Calculated properties

Within MACE-MPA-0 (machine-learned potential), ordered In0.8Ga0.2As (space group No. 82) is found to have a min. optical phonon freq. at Γ (imag. as negative) of 61.89 cm-1.
Within r2SCAN, SrZn2F6 (space group No. 12) (+2.4% biaxial strain in the (001) plane) is found to have a min. optical phonon freq. at Γ (imag. as negative) of 78.91 cm-1, an average high-frequency dielectric constant of 2.136 and a direction-averaged n(0) of 1.462.
Within SevenNet-l3i5 (machine-learned potential), Ta4Mo (space group No. 166) (+1.5% uniaxial strain along [11-20]) is found to have a min. optical phonon freq. at Γ (imag. as negative) of 92.40 cm-1.
Within PBEsol, LaRuIrP2 (space group I-4m2) is found to have a min. optical phonon freq. at Γ (imag. as negative) of 80.99 cm-1.